First-principles data

Q: What does r²SCAN+rVV10 give for W$_2$S$_3$Te (Imm2, #44)?
A: The calculated E$_g$ is 0.4 eV.

Q: What does r2SCAN give for In4NSbPAs (Cm)?
A: The E$_{form}$ is -0.1 eV/atom.

Task: estimate the r2SCAN result for TaTlK$_2$Se$_4$ (I-42m, #121) (-1.2% (001) biaxial strain).
Answer: lattice parameter a 7.942 Å, c 7.998 Å, D$_{calc}$ 5.131 g/cc, average nearest-neighbor distance 2.724 Å, shortest Se–neighbor distance in the first coordination shell 2.406 Å and distance from Se to its farthest first-shell neighbor 2.406 Å

Q: What does r2SCAN give for VTi$_2$ (P-3m1, #164)?
A: The V/N is 16 Å³ per atom.

Task: estimate the HSE06 result for Y2ZrIr3 (P-3m1).
Answer: V/N 19 Å³ per atom

Q: What does N12 give for Al$_2$CuZr$_2$ (P4/mbm, #127)?
A: The V/N is 18 Å³ per atom.

Q: What does HSE06 give for GeSiC$_2$ (R3m, #160) (at 15 GPa)?
A: The calculated smallest direct gap is 2.914 eV.

Q: What does LDA give for CdO (Fm-3m, #225) (ε_[001] = -2.4%, uniaxial)?
A: The calculated E$_g$ is 0.0 eV.
Measurements on unstrained CdO (Fm-3m) find an optical gap of 2.5 eV (direct).